Crystal; Space group; System; Functional; Result
Ru2CoNiAl4; No. 119; -; SevenNet-0 (machine-learned potential); "transverse speed of sound in a polycrystal 2.530 km/s; elastic Debye temperature 363.4 K"
Y3PSb2; No. 164; -; HSE06; "elastic constant C33 120.7 GPa; elastic constant C44 61.35 GPa; Poisson's ratio (Hill average) 0.234; longitudinal speed of sound in a polycrystal 4.922 km/s; transverse speed of sound in a polycrystal 2.902 km/s; elastic Debye temperature 318.6 K"
Ag2CdSnS2Se2; No. 1; -; PET-MAD-S 1.6 (machine-learned potential); bulk modulus 26 GPa
HfZr2S3Se3; No. 8; (001) biaxial strain, ε = +1.6%; rev-vdW-DF2; "hole mass (harmonic mean over directions) 0.638 m_e; energy relative to the unstrained cell 5.145 meV/atom; mean in-plane stress, positive in tension 2.197 GPa"